| crystal | system | theory | remark | O K-edge absorption cross section at the 1st of 3 peaks [Mb] | X-ray absorption cross-section σ at the 2nd of 3 O K-edge peaks [Mb] | O K-edge XANES peak cross-section (peak 3 of 3) [Mb] |
|---|---|---|---|---|---|---|
| amorphous InGaZnO4 (cooled at 270 K/ps) | O atom (neighbours Zn at 1.90 Å (which has 4 O), Zn at 1.97 Å (4 O), Zn at 2.01 Å (4 O), In at 2.27 Å (6 O)), defect-free, quenched sample 3, 1 eV broadening, energy scale calibrated to ZnO's measured peak | r2SCAN with half a core hole | not checked against measurements; a learned potential made the glass | 1.01 | 1.11 | 0.44 |